Computed values

According to r²SCAN+rVV10, Pb2In2Se5 (P-3m1) has a min. optical phonon freq. at Γ (imag. as negative) of 26.91 cm-1.